Simulation summary

r2SCAN+rVV10 gives a free-standing (111) film of 5 cation layers cut from polar orthorhombic (Pca21) HfO2 (polar axis c, with 4 H2O taken up on each face per 45 Å² cell) (remark: not checked against measurements) a polar displacement in the film's middle as a share of the bulk's (along the bulk's direction) of 73 %, a polar displacement of the cations relative to the anions in the film's middle (in-plane magnitude) of 0.212 Å and a polar displacement of the cations relative to the anions in the film's middle (toward the positive face) of 0.065 Å.